r2SCAN+rVV10 predicts that a surface Mo atom (bonded to H and 10 Mo, and to Si of the adsorbate; level with the adsorbate-free surface's top heavy atom; one of 4 alike) beside the adsorbed product of the step Si2H6 → SiH3* + SiH3* on pristine Mo(110) (coverage 0.89 per nm²) (remark: the product may have lower forms) has a Mo-H bond distance of 1.85 Å, a minimum bond distance r_min(Mo–Mo) of 2.71 Å, a length of the longest molybdenum–molybdenum bond of 3.17 Å and a substrate–adsorbate bond distance d(Mo–Si) of 2.53 Å.